With r2SCAN, we obtain for orthorhombic BiGaO3 (Pmc2_1, No. 26) a heat of formation of -1.66 eV per atom.
Calculations on orthorhombic Y3Sb2Te (Immm, No. 71) with r2SCAN+rVV10 yield a heat of formation of -1.51 eV per atom.
Calculations on tetragonal Li2CuVS4 (P-42m, No. 111) with r2SCAN yield a heat of formation of -1.08 eV per atom.
Calculations on tetragonal Cu2ZnTiSe4 (P-42m, No. 111) with r2SCAN yield a heat of formation of -0.65 eV per atom.